{"formula": "SiO₂ (amorphous, surface OH: 4.1 nm⁻²)", "case": "band of the Hf-N stretch of N bonded to two C and Hf (mixed with the N-C stretch of CH3 bonded to N; one mode per cell) at the reacting site before the step (O)2Hf(NEtMe)2* + H2O → (O)2Hf(NEtMe)(OH)* + HNEtMe (earlier: Hf(NEtMe)4 binds at O-H and loses NEtMe as HNEtMe, then the grafted group loses NEtMe as HNEtMe to another O-H), 1.5 nm² surface cell", "xc": "rev-vdW-DF2", "remark": "such values missed their lab check in r2SCAN+rVV10; one small patch, and a learned potential made the glass", "ν̃_harm [cm^-1]": 523}